Computed values

scalar-relativistic Hartree-Fock gives an isolated system of one neutral ruthenium atom and one neutral silver atom (lowest-energy electronic solution found, vs. two non-interacting atoms) (remark: not checked against measurements) a pair potential V(r) at r = 1.4 Å of 40.36 eV, a pair potential V(r) at r = 1.5 Å of 27.86 eV, a pair potential V(r) at r = 1.6 Å of 19.39 eV, a pair potential V(r) at r = 1.8 Å of 8.894 eV, a pair potential V(r) at r = 2 Å of 3.776 eV and a pair potential V(r) at r = 2.2 Å of 1.370 eV.

scalar-relativistic CCSD(T) predicts that an isolated system of one neutral sulfur atom and one neutral tellurium atom (lowest-energy electronic solution found, vs. two non-interacting atoms) (remark: not checked against measurements) has a pair potential V(r) at r = 0.45 Å of 2037.7 eV, a pair potential V(r) at r = 0.5 Å of 1524.5 eV, a pair potential V(r) at r = 0.6 Å of 909.0 eV, a pair potential V(r) at r = 0.7 Å of 545.2 eV, a pair potential V(r) at r = 0.8 Å of 335.6 eV and a pair potential V(r) at r = 0.9 Å of 216.0 eV.

DD-PBE0 gives a-InGaZnO (In:Ga:Zn = 1:1:4) with one O atom replaced by N (site-averaged) (remark: a learned potential made the glass; not checked against measurements, and a related check on crystals missed; the sites that gave a value needn't be typical) a ΔE for filling V_O with ½N2 (q = 0 → -1, EF = E_CBM, negative if favorable) of -0.04 eV and a ΔE for filling V_O with ½N2 (q = +2 → -1, EF = E_CBM, negative if favorable) of -1.25 eV.

RPBE//r2SCAN+rVV10 predicts that the reaction SiH2Cl* → SiH2* + Cl* (decomposition of an adsorbed fragment; the group's Cl moves to a surface Ge atom that is three or more bonds from its site, and its Si atom bonds to a surface Ge atom that is two bonds from its site) at the two atoms of one dimer (Ge-SiH2Cl and Ge-Cl) on otherwise clean Ge(001)-(2×1) surface (surface cell area 2.56 nm²) (remark: not checked against measurements; a state with two lone dangling bonds may have a lower, spin-polarized form; other bonds change too) has a reaction energy (ΔE_rxn) of 0.79 eV.

HSE06 gives an O vacancy holding one H in amorphous In-Zn oxide (In:Zn = 1:1) (mean over 6 sites with 1 In + 3 Zn around the site, Fermi level at the conduction band minimum, against ½O2 and ½H2) (remark: a learned potential made the glass; not checked against measurements) an E_form, charge state +1 of 2.47 eV.

HSE06 on r2SCAN geometries predicts that ZnO (hexagonal, P63mc) with 6.25% Cd occupancy on the Zn site (2.6×10²¹ cm⁻³) (periodic charge-neutral doping, pristine r2SCAN lattice constants, SOC not included) (remark: this method missed its lab check) has a theoretical dopant-induced band-gap change ΔEg between host-derived band edges of -0.141 eV.

HSE06+D3(BJ) predicts that an O dangling bond (backed by two Hf) with Cl in place of the O near the interface of amorphous HfO2 on monolayer WS2 (a-HfO2 side of interface 2, d = 1.4 Å) (remark: one site in one model) has a net spin magnetic moment in charge state 0 of 0.00 Bohr magnetons, a shortest bond distance from the Cl atom, to a neighbouring Hf, charge state 0 of 2.445 Å and a q_IAO(Cl), charge state 0 of -0.35 e.

r2SCAN+rVV10 gives the reaction AsH2C(CH3)3(g) → AsHC(CH3)3* + H* (dissociative adsorption) at two neighbouring rebonded atoms at a step's foot (bare Si and bare Si) on otherwise H-terminated Si(001)-(2×1) with rebonded SB steps (surface cell area 4.73 nm²) a zero-point correction to Ea from the adsorbed state of -0.06 eV, a ΔE_ZPE of the TS with respect to the separated reactants of -0.03 eV, a zero-point vibrational energy (ZPVE) correction to the adsorption energy of the reactant before it reacts of 0.02 eV and a zero-point vibrational energy (ZPVE) correction to the reaction energy of the product relative to the separated reactants of 0.02 eV.

ωB97M-V/SMD//B3LYP-D4 predicts that Ge–Si bond oxidation by aqueous H2O2/HCl in the Ge(SiH3)(OH)2-SiH3 cluster model of SiGe (1 mol dm⁻³ preassociated etchant, 3 further water molecules treated explicitly, oxidation in more than one elementary step) (remark: this method missed its lab check; the change with temperature is unreliable; ωB97M-V's barriers for Ge and SiGe are far above those from measured etch rates) has a ΔG‡ at 80 °C (maximum rise in G from the reactants or any prior minimum) of 91.0 kJ mol⁻¹ and a decadic logarithm of the Eyring–Polanyi rate per bond in s⁻¹ at 80 °C with the pre-formed etchant complex at 1 mol dm⁻³ of -0.6.

PBE0-D3(BJ)//ωB97X-D3(BJ) predicts that the gas-phase protolysis Pt(CH3)2(cod) + N2H4 → Pt(NH2NH)(CH3)(cod) + CH4 (cod: 1,5-cyclooctadiene) (remark: the same calculation in ωB97M-V missed its lab check on activation energies) has a ΔH‡ (298 K, singlet path, vs. separated reactants) of 134.5 kJ mol⁻¹.

RPBE + transition-state theory with r2SCAN vibrations gives Cu3Al in Pmmn, No. 59 (0.2 at.% Al excess, a < b) (remark: the same calculation in r2SCAN missed its lab check on diffusion in compounds; leaves out a mechanism that could be faster; a lower path may exist) an activation energy for net-transport (non-tracer) diffusion of whole formula units along the b axis at 300 °C of 1.51 eV, a lg(D∥b/(cm²/s)) for net, non-tracer transport of complete formula units, T = 100 °C of -23.3, a lg(D∥b/(cm²/s)) for net, non-tracer transport of complete formula units, T = 300 °C of -16.5 and a lg(D∥b/(cm²/s)) for net, non-tracer transport of complete formula units, T = 400 °C of -14.4.

r2SCAN with semicore states predicts that a Ga atom (bonded to 6 O at 1.92 to 2.32 Å) in amorphous InGaO_x (In/Ga = 1/5) (quenched structure 2, no defects) (remark: such values missed their lab check; a learned potential made the glass) has a quadrupole interaction constant C_Q of the ⁷¹Ga nucleus of -10.0 MHz.

PBEsol + Boltzmann transport with a constant mean free path predicts that SrHg in Pm-3m, No. 221 (DFT-r2SCAN optimised crystal structure) (remark: not checked against measurements) has a transverse ordinary magnetoresistance Δρ/ρ0 (three-axis mean, B × mean free path = 100 T·nm) of 1.3 %, a transverse ordinary magnetoresistance Δρ/ρ0 (three-axis mean, B × mean free path = 1000 T·nm) of 34 %, a longitudinal Lorentz-force magnetoresistance Δρ/ρ0 (three-axis mean, B × mean free path = 100 T nm) of 0.53 % and a longitudinal Lorentz-force magnetoresistance Δρ/ρ0 (three-axis mean, B × mean free path = 1000 T nm) of 11 %.

r2SCAN+rVV10 on rev-vdW-DF2 geometries gives an ordered monolayer of the phosphonic acid C4H11O3P (R-PO(OH)2 → RPO3H* + ½ H2, R = butyl) on pristine (111) facet of Ag (grafting density 4.63 molecules/nm², 1 per simulation cell) (remark: this kind of calculation missed its lab check; such changes were mostly too negative) a work function shift relative to the uncoated surface of -0.71 eV.

r2SCAN+rVV10 gives the reaction RuCp2 → Ru(C5H5)* + C5H5* (dissociative adsorption) on bare Pt(111) (1.07 nm² cell) (remark: this method missed its lab check on barriers; a higher saddle may lie on the way; its electronic state is in doubt; the saddle covers only a later part of the step) an E_act, measured from the start of the reaction coordinate of 0.39 eV, a relative energy of the transition state (zero = separated reactants) of -1.71 eV, an energy barrier of the reverse step of 0.96 eV and an energetic span δE, max(Ej − Ei) with state j after state i of 0.39 eV.

transition-state theory on r2SCAN+rVV10 predicts that the reaction O-H* + HfCl4 → O-HfCl3* + HCl at a full inhibitor layer of (dimethylamino)trimethylsilane (bound by SiMe3(NMe2) + H* → SiC3H9* + C2H7N; 2.0 per nm²) on beta-Si3N4 (0001) with 6.0 OH and 6.0 NH groups per nm² (surface cell area 1.50 nm², p = 10 Pa) (remark: not checked against measurements; from a constrained structure, not a true saddle; the slab has a lower form; with estimated vibrations) has an activation energy for reaction out of the adsorbed state from the Arrhenius equation at 250 °C of 1.11 eV, a base-10 logarithm of the Arrhenius A factor for reaction from the adsorbed precursor state in s⁻¹ at 250 °C of 11.5, a log10 of the surface reaction rate constant relative to the adsorbed state, k in s⁻¹, T = 250 °C of 0.8 and a log10 of the reactive uptake coefficient at 250 °C of -13.3.

B3LYP-D4/C-PCM with no outer waters gives the neutral complex [Ni(C7H4O3)(H2O)4] in water (octahedral, triplet, ligand bound by 1 carboxyl O and 1 phenolic O; ligand, in any protonation state: salicylate) a bond length from Ni to the ligand's phenolic O of 1.973 Å, a bond length r(Ni–O) to the ligand's carboxyl group of 1.989 Å, a distance from Ni to the nearest coordinated water oxygen of 2.125 Å and a longest Ni–OH2 bond length of 2.143 Å.

r²SCAN gives N on O's site in amorphous In-Ga-Zn oxide (In:Ga:Zn = 2:2:1) (at an O site originally bonded to Ga at 1.86 Å, Ga at 1.92 Å, In at 2.17 Å, Fermi level at the conduction band minimum, against ½N2 and ½O2) (remark: a learned potential made the glass; not checked against measurements, and a related check on crystals missed; one site in one model) an E_form, charge state +1 of 5.65 eV and an E_form, charge state -1 of 3.81 eV.

r2SCAN+rVV10//rev-vdW-DF2 predicts that the elementary step N(CH3)3* + O* → CH3N(CH2)CH3* + OH* on Ru(0001) (remark: the same calculation in rev-vdW-DF2 missed its lab check) has an Ea relative to separately adsorbed reactants of 1.58 eV.

LC-ωPBE-D3(BJ)/SMD//B3LYP-D4 gives OH⁻-induced Ge–Ge cleavage of GeH(GeH3)(OH)-GeH3 in water (cluster model for Ge) (associative attack at 1 molar etchant, with 3 more water molecules included explicitly) (remark: this method missed its lab check; the change with temperature is unreliable; ωB97M-V's barriers for Ge and SiGe are far above those from measured etch rates) a log10 of the Eyring rate constant per bond (s⁻¹) at 80 °C and 1 M etchant of -2.0.

r²SCAN gives an O atom (bonded to 3 In; 2.69 Å from the defect) at an O vacancy (charge 0; the missing O was bonded to 4 In; nearest metals In at 1.8 Å, In at 2.0 Å, In at 2.6 Å, In at 3.0 Å and In at 3.7 Å) in non-crystalline In2O3 (remark: not checked against measurements; a learned potential made the glass; it may ionize in a larger cell; with the core hole its sign may differ) an O 1s XPS binding energy shift (initial-state approximation) referenced to the mean of all O sites in the defect-free film of 0.14 eV and an O 1s BE shift (initial state only, same atom, defective minus pristine) of 0.18 eV.

HSE06-D3(BJ)//r2SCAN+rVV10 predicts that the reaction PH2(tBu) → PH(tBu)* + H* (opening one of the surface's Si-O bonds; PH2(tBu) = (tert-butyl)phosphine) on dried non-crystalline SiO2 featuring exposed, strained Si sites and free OH groups at an areal density of 1.4 nm⁻² (1.45 nm² surface unit cell) (remark: r2SCAN+rVV10 missed its lab check on barriers; one patch of a glass that a learned potential made; the slab has a lower form) has an ETS − EIS, with the adsorbed state as initial state (IS) of 1.20 eV and a ΔETS (vs. separated reactants) of -0.17 eV.

DD-PBE0 on HSE06 geometries predicts that F on O's site next to a vacancy of N in Si2N2O in Cmc21 (charge -1, spin 1/2, about C1 symmetry, nucleus: Si with 3 N at 1.75 to 1.77 Å and 1 Si at 2.51 Å, 2.51 Å from the atom with the most spin) has an atomic spin population (Voronoi partitioning) of 0.185 electrons.

r2SCAN on r2SCAN+rVV10 geometries gives a polar o-phase (Pca21) Hf0.5Zr0.5O2 (101) film with 8 layers of metal ions and vacuum on both sides (polar axis along c, alternating Hf and Zr planes, 1 H2O adsorbed per 37 Å² surface cell on each side) (remark: not checked against measurements) a bulk energy of the parent phase with respect to monoclinic P21/c bulk of 54.6 meV per cation.

transition-state theory on r2SCAN+rVV10 predicts that the reaction MoO2Cl2 → MoO2Cl* + Cl* at a full inhibitor layer of 1,2,4-triazole (bound by triazole → C2H3N3*; 2.6 per nm²) on clean (110) surface of molybdenum (surface cell area 1.54 nm², p = 10 Pa) (remark: not checked against measurements; with estimated vibrations) has an activation energy for reaction out of the adsorbed state from the Arrhenius equation at 400 °C of 1.41 eV, a base-10 logarithm of the Arrhenius A factor for reaction from the adsorbed precursor state in s⁻¹ at 400 °C of 13.2, a log10 of the surface reaction rate constant relative to the adsorbed state, k in s⁻¹, T = 400 °C of 2.7, a log10 of the rate constant of the reverse reaction in s⁻¹ at 400 °C of 1.6 and a log10 of the forward rate per site in s⁻¹ at 400 °C, ignoring the reverse reaction of 2.7.

HSE06-D3(BJ) on r2SCAN+rVV10 geometries gives an antiparallel bilayer of GaSe-type AlTe on InSe sliding from AbbA BaaB to AbbA CbbC stacking (sites lettered from the bottom, anions in capitals, strained to a common lattice) (remark: not checked against measurements) a change in the electrostatic potential step (top vacuum minus bottom vacuum) of 0.2 mV and a switchable P_2D (half the absolute change in vertical dipole per area) of 0.001 pC/m.

r²SCAN predicts that a single interstitial Co atom in a-SiO2 (q = -1, midgap Fermi level, mean over the most stable site in each supercell) (remark: not checked against measurements; a learned potential made the glass) has a solution energy relative to bulk Co of 4.83 eV and a dissolution energy with respect to a free Co atom of 0.20 eV.

r2SCAN+rVV10 predicts that a slab model of the monoclinic ZrO2 (001) surface (P21/c, free-standing, 6 cation layers) (each face with 2 O exchanged for NH per 27 Å²) (remark: not checked against measurements) has an in-plane surface stress τ in the direction of the 5.13 Å cell vector (positive in tension) of -1.35 N/m, a surface stress τ transverse to the 5.13 Å unit-cell edge (τ > 0 tensile) of 1.94 N/m and a magnitude of the shear component of the surface stress along the 5.13 Å axis of 3.44 N/m.

PBEsol (partly with r2SCAN force constants) + T-matrix and Boltzmann transport predicts that the point defect Ni_Al in AlN (neutral defect with 3 unpaired electrons, concentration 1 × 10²⁰ cm⁻³) (remark: the same calculation in r2SCAN missed its lab check; leaves out scattering by the defect's spin or reorientation) has a lattice thermal conductivity perpendicular to the c axis at 300 K of 164 W/m·K and a lattice thermal conductivity along the c axis at 300 K of 160 W/m·K.

LAK ΔSCF on r2SCAN geometries gives an O atom (neighbours Zn at 1.94 Å (which has 3 O), In at 2.09 Å (6 O), In at 2.16 Å (6 O); 3.1 Å from the defect) at an O vacancy (charge 0; the missing O was bonded to 1 In, 1 Ga and 1 Zn; nearest metals Zn at 1.5 Å, Ga at 1.7 Å, In at 2.7 Å, Zn at 3.2 Å and Zn at 3.4 Å) in amorphous oxide with a metal composition of In:Ga:Zn = 5:1:6 (remark: not checked against measurements; a learned potential made the glass; it may ionize in a larger cell) a ΔEB(O 1s) with respect to the pristine-film O average of -1.30 eV.

r2SCAN+rVV10 gives N2H4 on unpassivated, bare Cu(111) (associative (non-dissociative) adsorption at 1.14 nm⁻²) a minimum N-Cu distance between adsorbate N and surface Cu of 2.15 Å, a largest Δr(N–N) upon adsorption of 0.015 Å and a largest change in nitrogen-hydrogen bond length on adsorption of 0.008 Å.

DD-RSH-CAM gives Er on C's site in C in Fd-3m (remark: not converged with the cell's size; this method missed its lab check; 4f levels left out) a (+2/+1) double donor level above the valence band of 0.37 eV, a (+2/+1) double donor level below the conduction band of 5.19 eV, a (+1/0) donor level above the valence band of 1.21 eV, a (+1/0) donor level below the conduction band of 4.35 eV, a (0/−1) acceptor level above the valence band of 2.49 eV and a (0/−1) acceptor level below the conduction band of 3.07 eV.